Calculated properties

With DFT-PBEsol, we obtain for BaYZn2Ge2(11-20) surface [P-3m1, trigonal] (4.2 Å film) a work function of 3.37 eV.
With rev-vdW-DF2, we obtain for Mg2ScPd2(11-20) surface [P-3m1, trigonal] (9.0 Å film) a work function of 3.70 eV.
Calculations on MnRh3Ga2(11-20) surface [P-3m1, trigonal] (6.3 Å film) with DFT-PBEsol yield a work function of 4.76 eV.
Calculations on TiRh2Al3(110) surface [P4/mmm, tetragonal] (8.3 Å film) with DFT-PBEsol yield a work function of 4.56 eV.
Calculations on FeCo2Ni(110) surface [P4mm, tetragonal] (3.5 Å film) with DFT-r2SCAN yield a work function of 4.53 eV.
With DFT-HSE06, we obtain for a film with its surfaces parallel to the (100) planes of FeIr2Pt (about 8 Å thick, with Mn for the outermost Fe) a work function of 5.02 eV.
With DFT-PBEsol, we obtain for a film with its surfaces parallel to the (100) planes of CaCu9Cd2 (about 8 Å thick, with Hg for the outermost Cd) a work function of 4.58 eV.
Calculations on the (010) surface of Ga3NAsSb [Imm2] (9.8 Å film) with DFT-PBEsol yield a work function of 3.94 eV.